Q: What does r2SCAN give for LaCoNi<sub>2</sub>Ga<sub>4</sub> (space group R-3m)?
A: The nickel 3d occupation number per atom is 8.9, the occupied Ni 3d band center relative to the Fermi level is -2.02 eV, the gallium 4s occupation number per atom is 1.1, the occupied Ga 4s band center relative to the Fermi level is -6.93 eV, the gallium 4p occupation number per atom is 2.3 and the occupied Ga 4p band center relative to the Fermi level is -3.64 eV.

Q: What does r2SCAN give for Ni<sub>5</sub>Ga<sub>2</sub>Si (space group I4/mmm)?
A: The silicon 3p occupation number per atom is 3.0 and the occupied Si 3p band center relative to the Fermi level is -4.98 eV.

Task: estimate the r2SCAN+rVV10 result for MoO<sub>3</sub> (space group Pc).
Answer: molybdenum 4d occupation number per atom 3.3, occupied Mo 4d band center relative to the valence band maximum -4.61 eV, oxygen 2p occupation number per atom 4.7 and occupied O 2p band center relative to the valence band maximum -2.91 eV

Q: What does r2SCAN+rVV10 give for Ba<sub>2</sub>BeP<sub>2</sub> (space group Ibam)?
A: The barium 5p occupation number per atom is 5.9, the occupied Ba 5p band center relative to the valence band maximum is -13.31 eV, the phosphorus 3p occupation number per atom is 4.5 and the occupied P 3p band center relative to the valence band maximum is -1.77 eV.

Q: What does r2SCAN give for ThAuSi (space group P-6m2)?
A: The thorium 6d occupation number per atom is 2.9, the occupied Th 6d band center relative to the Fermi level is -2.49 eV, the thorium 5f occupation number per atom is 0.5, the occupied Th 5f band center relative to the Fermi level is -2.10 eV, the gold 5d occupation number per atom is 9.4 and the occupied Au 5d band center relative to the Fermi level is -5.71 eV.

Q: What does r2SCAN+rVV10 give for C16H12Cl2HgN4O2 (space group P-1)?
A: The nitrogen 2p occupation number per atom is 3.5, the occupied N 2p band center relative to the valence band maximum is -5.36 eV, the hydrogen 1s occupation number per atom is 0.6, the occupied H 1s band center relative to the valence band maximum is -6.10 eV, the chlorine 3p occupation number per atom is 5.5 and the occupied Cl 3p band center relative to the valence band maximum is -2.37 eV.

Task: estimate the r2SCAN result for Ca<sub>2</sub>Ag<sub>3</sub>Au (space group Cm).
Answer: silver 4d occupation number per atom 9.9, occupied Ag 4d band center relative to the Fermi level -4.99 eV, gold 5d occupation number per atom 9.8 and occupied Au 5d band center relative to the Fermi level -4.59 eV

Q: What does r2SCAN give for LaO(O<sub>2</sub>) (space group Cmcm)?
A: The lanthanum 5d occupation number per atom is 1.1, the occupied La 5d band center relative to the valence band maximum is -2.65 eV, the lanthanum 4f occupation number per atom is 0.2, the occupied La 4f band center relative to the valence band maximum is -1.68 eV, the oxygen 2p occupation number per atom is 4.3 and the occupied O 2p band center relative to the valence band maximum is -3.35 eV.

Task: estimate the r2SCAN result for La3NiPt2ZnSn2 (space group Amm2).
Answer: platinum 5d occupation number per atom 8.9, occupied Pt 5d band center relative to the Fermi level -3.36 eV, zinc 3d occupation number per atom 10, occupied Zn 3d band center relative to the Fermi level -6.97 eV, tin 5s occupation number per atom 1.4 and occupied Sn 5s band center relative to the Fermi level -7.45 eV

Task: estimate the r2SCAN result for Ra4YIr3O12 (space group R-3m).
Answer: yttrium 4d occupation number per atom 1.4, occupied Y 4d band center relative to the Fermi level -3.97 eV, iridium 5d occupation number per atom 6.6, occupied Ir 5d band center relative to the Fermi level -4.16 eV, oxygen 2p occupation number per atom 5.0 and occupied O 2p band center relative to the Fermi level -3.78 eV

Q: What does r2SCAN give for LaIrPt (space group P-6m2)?
A: The lanthanum 5d occupation number per atom is 2.0, the occupied La 5d band center relative to the Fermi level is -2.71 eV, the lanthanum 4f occupation number per atom is 0.2, the occupied La 4f band center relative to the Fermi level is -1.68 eV, the iridium 5d occupation number per atom is 8.1 and the occupied Ir 5d band center relative to the Fermi level is -2.12 eV.

Q: What does r2SCAN give for NaIn(CO<sub>3</sub>)<sub>2</sub> (space group R-3)?
A: The indium 5s occupation number per atom is 0.5, the occupied In 5s band center relative to the valence band maximum is -6.46 eV, the indium 5p occupation number per atom is 0.8, the occupied In 5p band center relative to the valence band maximum is -5.40 eV, the carbon 2p occupation number per atom is 1.4 and the occupied C 2p band center relative to the valence band maximum is -5.90 eV.

Q: What does r2SCAN give for Nb<sub>8</sub>Au (space group I4/mmm)?
A: The niobium 4d occupation number per atom is 4.2, the occupied Nb 4d band center relative to the Fermi level is -1.82 eV, the gold 5d occupation number per atom is 9.4 and the occupied Au 5d band center relative to the Fermi level is -5.64 eV.

Q: What does r2SCAN give for SrCuPu<sub>2</sub>N<sub>4</sub> (space group Cmcm)?
A: The nitrogen 2p occupation number per atom is 4.0 and the occupied N 2p band center relative to the Fermi level is -3.05 eV.

Q: What does r2SCAN give for ordered AgIn<sub>0.5</sub>Ga<sub>1.5</sub> (space group R-3m)?
A: The silver 4d occupation number per atom is 9.8, the occupied Ag 4d band center relative to the Fermi level is -5.35 eV, the indium 5s occupation number per atom is 1.2, the occupied In 5s band center relative to the Fermi level is -5.25 eV, the indium 5p occupation number per atom is 1.9 and the occupied In 5p band center relative to the Fermi level is -4.27 eV.

Task: estimate the r2SCAN+rVV10 result for C<sub>14</sub>H<sub>16</sub>NiO<sub>2</sub>P<sub>2</sub>Se<sub>4</sub> (space group P-1).
Answer: phosphorus 3p occupation number per atom 1.8, occupied P 3p band center relative to the valence band maximum -6.01 eV, oxygen 2p occupation number per atom 4.3, occupied O 2p band center relative to the valence band maximum -5.81 eV, selenium 4p occupation number per atom 4.4 and occupied Se 4p band center relative to the valence band maximum -2.70 eV

Q: What does r2SCAN give for La2Ga3Al3 (space group Pm)?
A: The lanthanum 5d occupation number per atom is 2.4, the occupied La 5d band center relative to the Fermi level is -1.95 eV, the lanthanum 4f occupation number per atom is 0.1, the occupied La 4f band center relative to the Fermi level is -1.32 eV, the gallium 4s occupation number per atom is 1.1 and the occupied Ga 4s band center relative to the Fermi level is -5.91 eV.

Task: estimate the r2SCAN+rVV10 result for C<sub>4</sub>H<sub>16</sub>In<sub>2</sub>N<sub>2</sub>S<sub>7</sub>Sb<sub>2</sub> (space group C2/c).
Answer: carbon 2p occupation number per atom 3.1, occupied C 2p band center relative to the valence band maximum -5.72 eV, sulfur 3p occupation number per atom 4.7 and occupied S 3p band center relative to the valence band maximum -1.68 eV

Task: estimate the r2SCAN result for La2FeIr3P4 (space group P-4m2).
Answer: lanthanum 5d occupation number per atom 2.3, occupied La 5d band center relative to the Fermi level -3.30 eV, lanthanum 4f occupation number per atom 0.2, occupied La 4f band center relative to the Fermi level -2.13 eV, iron 3d occupation number per atom 6.7 and occupied Fe 3d band center relative to the Fermi level -2.76 eV

Q: What does r2SCAN+rVV10 give for Tl3LaSb2Se6 (space group C2/m)?
A: The thallium 6s occupation number per atom is 1.9, the occupied Tl 6s band center relative to the valence band maximum is -4.62 eV, the thallium 6p occupation number per atom is 1.0, the lanthanum 5d occupation number per atom is 1.8, the lanthanum 4f occupation number per atom is 0.2 and the occupied La 4f band center relative to the valence band maximum is -1.41 eV.

Task: estimate the r2SCAN result for Ag<sub>3</sub>In (space group I4/mmm).
Answer: silver 4d occupation number per atom 9.8, occupied Ag 4d band center relative to the Fermi level -5.13 eV, indium 5s occupation number per atom 1.4, occupied In 5s band center relative to the Fermi level -5.99 eV, indium 5p occupation number per atom 2.6 and occupied In 5p band center relative to the Fermi level -3.33 eV

Task: estimate the r2SCAN result for Mo2Pd3 (space group I4/mmm).
Answer: molybdenum 4d occupation number per atom 5.2, occupied Mo 4d band center relative to the Fermi level -2.73 eV, palladium 4d occupation number per atom 9.2 and occupied Pd 4d band center relative to the Fermi level -3.56 eV

Task: estimate the r2SCAN result for ordered Mg<sub>0.25</sub>Zn<sub>0.75</sub>Ni (space group P4/mmm).
Answer: nickel 3d occupation number per atom 9.1, occupied Ni 3d band center relative to the Fermi level -1.74 eV, zinc 3d occupation number per atom 10 and occupied Zn 3d band center relative to the Fermi level -7.38 eV

Q: What does r2SCAN give for Ce<sub>2</sub>NiPuS<sub>5</sub> (space group Cmc2<sub>1</sub>)?
A: The plutonium 5f occupation number per atom is 5.3, the occupied Pu 5f band center relative to the Fermi level is -1.12 eV, the sulfur 3p occupation number per atom is 4.5 and the occupied S 3p band center relative to the Fermi level is -3.68 eV.